First-principles data

crystal & symmetry & case & theory & remark & net spin moment (charge -3) [μB] \\
\hline
monoclinic hafnium oxide & P2$_{1}$/c & fluorine–silicon defect pair (F$_{i}$–Si$_{Hf}$) & HSE06 & some electrons of Si_Hf–F_i(-3) may be the host's own; Si_Hf–F_i can rearrange into a lower defect & 0 \\